Calculated properties

ferroelectric orthorhombic HfO₂, point defect Hᵢ | hybrid DFT (HSE06) | metastable transition level above valence band (+1/0): 5.48 eV | metastable transition level below conduction band (+1/0): 0.60 eV | metastable transition level above valence band (0/-1): 2.63 eV | metastable transition level below conduction band (0/-1): 3.45 eV